{"compound": "reduced-density amorphous InGaZnO₄ (ρ = 5.53 g cm⁻³)", "system": "O atom (neighbours In at 2.04 Å (which has 4 O), In at 2.13 Å (5 O), In at 2.16 Å (6 O)), quenched structure 7, no defects, broadening of 1 eV, energy axis shifted so the ZnO peak matches experiment", "method": "LAK with a full core hole on r²SCAN geometries", "remark": "not checked against measurements; a learned potential made the glass", "O K-edge absorption cross section at the 1st of 6 peaks [Mb]": 0.71, "absolute height of the 2nd of 6 peaks in the oxygen K-edge absorption spectrum [Mb]": 0.74, "O K-edge absorption cross section at the 3rd of 6 peaks [Mb]": 0.62, "O K-edge XAS intensity at the top of peak 4 of 6 (as a cross section) [Mb]": 0.63, "O K-edge XAS intensity at the top of peak 5 of 6 (as a cross section) [Mb]": 0.44, "O K-edge XAS intensity at the top of peak 6 of 6 (as a cross section) [Mb]": 0.46}
{"compound": "amorphous In-Ga mixed oxide with a molar In-to-Ga ratio of 2:1", "system": "O atom (neighbours Ga at 2.00 Å (which has 5 O), In at 2.08 Å (6 O), Ga at 2.14 Å (6 O), In at 2.19 Å (6 O)), quenched structure 2, no defects, broadening of 1 eV, energy axis shifted so the ZnO peak matches experiment", "method": "LAK with a full core hole on r²SCAN geometries", "remark": "not checked against measurements; a learned potential made the glass", "O K-edge absorption cross section at the 1st of 2 peaks [Mb]": 1.09, "absolute height of the 2nd of 2 peaks in the oxygen K-edge absorption spectrum [Mb]": 0.62}